Simulation summary

Within r²SCAN0+SOC, SnHgCd₂S₄ [Pmm2] is found to have a volume per atom of 27 Å3/atom.

CoLuBN [P4/nmm] was studied in DFT-r2SCAN, where its electrical resistivity at 300 K equals 15 μΩ-cm.

Within MACE-MPA-0 (machine-learned potential), GaHfCo₂ [P4/mmm] (biaxially strained by +3% in the (001) plane, cell otherwise fixed) is found to have a lowest optical phonon frequency at Γ (imaginary shown as negative) of 95.10 cm⁻¹.

Within DFT (LDA), AuPdCa₂ [Fm-3m] is found to have a near-Fermi-level density of states (DOS, window half-width ≈ 0.2 eV) of 0.471 states/eV per atom and an average Fermi velocity of 6.756 10⁵ m/s.

Within DFT-r2SCAN, Al₃RuMn₂ [P4/mmm] is found to have a near-Fermi-level density of states (DOS, window half-width ≈ 0.4 eV) of 0.435 states/eV per atom, a spin polarization ratio near the Fermi energy of -25.12 % and a largest local magnetic moment (spin contribution) of 3.177 Bohr magnetons.

Within DFT-PBEsol, ZrLa₂CaO₆ [R3] is found to have a calculated bandgap of 4.4 eV.

Pt₄VMnMo₂ [Cmmm] was studied in DFT (LDA), where its near-Fermi-level density of states (DOS, window half-width ≈ 0.2 eV) equals 0.893 states/eV per atom, its spin polarization ratio near the Fermi energy equals 9.97 % and its largest local magnetic moment (spin contribution) equals 2.695 Bohr magnetons.

Within DFT-r2SCAN, Zn2SiGePAs3 [P1] is found to have a volume per atom of 21 Å3/atom.